{"compound": "tetragonal ordered BeTe0.75Se0.25(001) surface", "space_group": "No. 115", "system": "terminated by a half layer of Be, with Se beneath, from the bulk band edges", "method": "hybrid DFT (HSE06)", "ionization potential (IP) [eV]": 5.66}
{"compound": "trigonal Ce2N2Se(01-11) surface", "space_group": "No. 164", "system": "N-terminated, with Ce beneath, from the bulk band edges", "method": "DFT (r2SCAN)", "ionization potential (IP) [eV]": 5.00}